Computed values

[r2SCAN+D3(BJ)] C5FeO5 (C2/c): shortest C–X distance (X in the first shell) = 1.140 Å, longest C–neighbour distance in the first coordination sphere = 1.145 Å
[r2SCAN+D3(BJ)] C22H14N2 (P2_1/c): shortest C–X distance (X in the first shell) = 1.078 Å, longest C–neighbour distance in the first coordination sphere = 1.446 Å
[r2SCAN+D3(BJ)] C22H18N2O2S4 (P21/c): shortest C–X distance (X in the first shell) = 1.083 Å, longest C–neighbour distance in the first coordination sphere = 1.503 Å
[HSE06+D3] C6H8O5 (P2/c): shortest C–X distance (X in the first shell) = 1.081 Å, longest C–neighbour distance in the first coordination sphere = 1.391 Å
[HSE06+D3] C2HgN2Se2 (C2/m): shortest C–X distance (X in the first shell) = 1.163 Å, longest C–neighbour distance in the first coordination sphere = 1.163 Å
[HSE06+D3] C10H8I2N2Pt (C2/c): shortest C–X distance (X in the first shell) = 1.081 Å, longest C–neighbour distance in the first coordination sphere = 1.456 Å